Calculations on triclinic Au9Sn2W (No. 1) (middle pair) with DFT-r2SCAN yield a minimum distance between the two tungsten atoms of 4.047 Å.